Computed values

CdGa4As4S (R3m) by DFT (r2SCAN) → ⟨q_Bader⟩(Cd) 0.80 e, ⟨q_Bader⟩(Ga) 0.80 e, ⟨q_Bader⟩(As) -0.76 e, ⟨q_Bader⟩(S) -0.95 e
KIrIO6 (P312) by DFT (r2SCAN) → energy above the convex hull 52 meV per atom, cohesion energy 3.74 eV per atom, ρ 5.35 g cm⁻³, spin-orbit-corrected formation energy per atom -0.821 eV per atom